Calculated properties

crystal & space group & case & theory & remark & result \\
\hline
Si(100)-(2×1), with one H on each dimer atom & - & etch step Cl2(g) → Cl (on a further Si) + Cl (on the site's own Si and its neighbour Si), with the surface's Si-Si (the named bond) parted (the first reaction of Cl2 near the Si-Si dimer bond of (*Si)2(*SiH)SiCl), 1.18 nm² cell & r2SCAN+rVV10 & - & Cl-Cl distance at the transition state (a bond that the reaction breaks) 2.18 Å; lower bound on the transition state's imaginary frequency 109 cm-1 \\
GaSrGe & P6$_{3}$/mmc & relaxed using the r2SCAN functional & r2SCAN with spin–orbit coupling & - & product ρλ of resistivity and mean free path (constant mean free path, along a) 35.4 ×10⁻¹⁶ Ω m²; product ρλ of resistivity and mean free path (constant mean free path, along c) 21.0 ×10⁻¹⁶ Ω m²; product ρλ of resistivity and mean free path (constant mean free path, from the conductivity's mean over directions) 28.8 ×10⁻¹⁶ Ω m² \\
α-quartz SiO$_{2}$ & P3$_{2}$21 & substitutional Pd on the Si site (Pd$_\text{Si}$), μ$_{tot}$(q = +1) = 1 μB, μ$_{tot}$(q = 0) = 2 μB & HISS & the spin is unsure; a lower state was found & mass-weighted displacement ΔQ between the charge states (+1/0) 2.82 amu^½ Å; largest displacement of an atom between the charge states (+1/0) 0.22 Å \\
amorphous In-Ga-Zn-O (In:Ga:Zn = 1:1:2) & - & O atom (bonded to 2 Ga and 1 Zn; 3.85 Å from the defect) at an O vacancy holding one H (charge -1; as H on metal; the missing O was bonded to 2 In and 2 Zn; nearest metals In at 1.7 Å, Zn at 1.9 Å, Zn at 2.0 Å, Zn at 2.6 Å and Zn at 3.3 Å) & r²SCAN & such values missed their lab check; a learned potential made the glass; it may ionize in a larger cell; metals trap two of the electrons, and in HSE06 such forms are almost never as stable as charge +1; includes a lasting rearrangement of the glass & quadrupole coupling C_Q of ¹⁷O -4.27 MHz; field-gradient asymmetry η 0.52 \\
a-InGaZnO$_{4}$ model prepared by cooling at 270 K/ps & - & O atom (bonded to 1 In and 2 Ga; to 2 Ga and 1 Zn without the defect; 2.66 Å from the defect) at interstitial H (charge +1; as a hydroxyl; nearest metals Ga at 2.4 Å, Zn at 2.4 Å, Zn at 2.6 Å, Zn at 2.9 Å and Zn at 3.2 Å) & LAK on r2SCAN geometries & such values missed their lab check; a learned potential made the glass & quadrupole coupling C_Q of ¹⁷O 4.55 MHz \\
an O vacancy with added H near the interface of amorphous Al2O3 on bixbyite In2O3(001) & - & 7.3 Å into the bixbyite In2O3 from interface 1 & r²SCAN & one site in one model; shallow levels aren't counted; the passivant doesn't stay bonded at the defect; its depth differs with its charge & stable charge with the Fermi level at the VBM of bixbyite In2O3 3 e; stable charge with the Fermi level at the CBM of bixbyite In2O3 1 e \\
N2H4 adsorbed on Mo(110) precovered with 8.9 Cl per nm² & - & 1.12 nm² cell & rev-vdW-DF2 & this method missed its lab check on clean surfaces; the layer rearranges into a higher form than its reference, and a lower one may exist & adsorption energy (negative if bound) -0.45 eV; change in adsorption energy from the clean surface (positive if weaker) 1.28 eV \\
clean TiN (100) facet & - & reaction WF6 → WF5* + F* at a full inhibitor layer of acetylacetone (enol) (bound by Hacac → C5H7O2* + ½ H2; 3.4 per nm²), less one molecule per cell,, 1.78 nm² slab cell, gas phase at 10 Pa & transition-state theory on rev-vdW-DF2//r2SCAN+rVV10 & not checked against measurements; from a constrained structure, not a true saddle; its electronic state is in doubt; the adsorbed precursor is ionized, so this holds only at about one per cell; the rate leaves out the wait in a deeper state, so may be far too fast; the top may be a constrained point on the way into the layer; with estimated vibrations & log10 of the net rate per site in s⁻¹, ignoring competing reactions (250 °C) 3.9; log10 of the net rate per site in s⁻¹, ignoring competing reactions (400 °C) 3.3; log10 of the net rate per site in s⁻¹, ignoring competing reactions (550 °C) 2.9 \\
Pd$_{6}$Ca$_{5}$Ge$_{6}$ & Im$\bar{3}$m & relaxed using the r2SCAN functional & PBEsol & - & mean Fermi velocity 6.29 ×10⁵ m/s \\
short-circuited HfN(111)/Al$_{0.67}$Sc$_{0.33}$N(0001)/HfN(111) capacitor with a wurtzite film and N-terminated electrodes & - & 8 cation layers thick, ordered alloy with minority cations in zigzag chains, rock-salt HfN strained to match the film, abrupt interfaces, single domain & r2SCAN+rVV10 & the same calculation in HSE06 missed its lab check; an electrode reconstructed & electron barrier (interface that the polarization points away from) 1.91 eV; electron barrier (interface that the polarization points toward) 1.08 eV; hole barrier (interface that the polarization points away from) 1.22 eV; hole barrier (interface that the polarization points toward) 2.05 eV \\
amorphous In-Ga-Zn-O (In:Ga:Zn = 1:3:6) & - & O atom (neighbours Ga at 1.85 Å (which has 4 O), Zn at 1.93 Å (4 O), Zn at 1.99 Å (4 O), Zn at 2.13 Å (4 O)), quenched sample no. 4, free of defects & r²SCAN & not checked against measurements; a learned potential made the glass & initial-state O 1s binding-energy shift (relative to its element's mean in the defect-free film) 0.23 eV \\
one Ne atom on free-standing monolayer h-BN with a ten-atom hole (two fused rings) whose 8 rim atoms each carry one H & - & the relaxed defect's two sides differ, and one is called the upper & rev-vdW-DF2 on r2SCAN+rVV10 geometries & r2SCAN+rVV10 missed its lab check on the few such cases measured & adsorption energy (in its physisorption well on the upper side, negative if bound) -0.040 eV \\
gas-phase dissociation 4-FC6H4NH2⁺ → C6H5FN⁺ (SMILES [NH]c1ccc(F)cc1) + H & - & parent molecule: 4-fluoroaniline & ωB97M-V//ωB97X-D3(BJ) & not checked against measurements & dissociation energy at 0 K 4.10 eV \\
amorphous Ti$_{42}$C$_{17}$N$_{41}$ with one added V atom & - & relaxation started from the biggest holes in the network, averaged over sites & r²SCAN & this method missed its lab check; a learned potential made the glass; single hops understate the barrier to diffusion & barrier of the easiest single hop 1.05 eV; solution energy at the easiest hop's saddle (against bulk V) 0.25 eV \\
C on Sb's site in free-standing monolayer antimonene (buckled honeycomb) & - & - & HSE06 & not checked against measurements & formation energy when neutral (from graphite and solid Sb) 3.66 eV; formation energy when neutral (with Sb from the monolayer itself and the rest from the elements) 3.71 eV \\
[Rh(H$_{2}$O)$_{6}$]³⁺ in aqueous solution & - & six-coordinate octahedral, total spin 0 & ωB97M-V/SMD//B3LYP-D4 with no outer waters & - & intrinsic atomic orbital charge on Rh 1.47 e; mean intrinsic atomic orbital charge per water ligand 0.26 e; intrinsic atomic orbital charge on the most positive H 0.458 e \\